Compound & Case & Method & Remark & Result \\
\hline
bare (0001) face of ruthenium & reaction HfCp(NMe2)3 → C11H22HfN3* + H* (by C-H scission; HfCp(NMe2)3 = (cyclopentadienyl)tris(dimethylamido)hafnium) at a full inhibitor layer of butanal (bound by butanal → C4H7O* + ½ H2; 3.8 per nm²), 1.57 nm² cell & optB88-vdW//r2SCAN+rVV10 & not checked against measurements; an unconfirmed saddle & E$_{TS}$ relative to the separated reactants 0.21 eV; activation barrier from the adsorbed state 1.17 eV; inhibitor-induced shift in transition-state energy (inhibited minus uninhibited surface, each at its best site) 2.38 eV \\
amorphous SiO2 with 4.1 OH per nm² & reaction Ru(tmm)(CO)3 → Ru(tmm)(CO)2* + CO (Ru(tmm)(CO)3 = tricarbonyl(trimethylenemethane)ruthenium) at a full inhibitor layer of trimethoxy(propyl)silane (bound by Si(nPr)(OMe)3 + H* → SiC5H13O2* + CH4O; 2.8 per nm²), less one molecule per cell,, 1.45 nm² cell & HSE06-D3(BJ)//r2SCAN+rVV10 & not checked against measurements; an unconfirmed saddle; one patch of a glass that a learned potential made; the slab has a lower form & E$_{TS}$ relative to the separated reactants 1.14 eV; activation barrier from the adsorbed state 1.99 eV; inhibitor-induced shift in transition-state energy (inhibited minus uninhibited surface, each at its best site) 0.20 eV \\
bare (110) face of tungsten & reaction [C3H8N]* + HfCp(NMe2)3 → NMe2* + [C3H8N]Hf(C5H5)(NMe2)2* (HfCp(NMe2)3 = (cyclopentadienyl)tris(dimethylamido)hafnium) at a full inhibitor layer of trimethylamine (bound by NMe3 → C3H8N* + ½ H2; 3.4 per nm²), 1.48 nm² cell & r2SCAN+rVV10 & not checked against measurements; from a constrained structure, not a true saddle & E$_{TS}$ relative to the separated reactants 2.53 eV; activation barrier from the adsorbed state 3.30 eV \\
amorphous Si3N4 with 4.3 NH2 and 4.3 NH per nm² & reaction N-H* + MoCl5 → N-MoCl4* + HCl at a full inhibitor layer of HCOOH (bound by HCOOH + NH2* → CHO2* + NH3; 4.3 per nm²), 1.16 nm² cell & HSE06-D3(BJ)//r2SCAN+rVV10 & not checked against measurements; its edge-sharing tetrahedra may be unusually reactive; one patch of a glass that a learned potential made; the slab has a lower form & E$_{TS}$ relative to the separated reactants -0.02 eV; activation barrier from the adsorbed state 1.14 eV; inhibitor-induced shift in transition-state energy (inhibited minus uninhibited surface, each at its best site) 1.25 eV; reaction energy from the separated reactants to the adsorbed products -1.36 eV; overall reaction energy, separated reactants to separated products -0.99 eV \\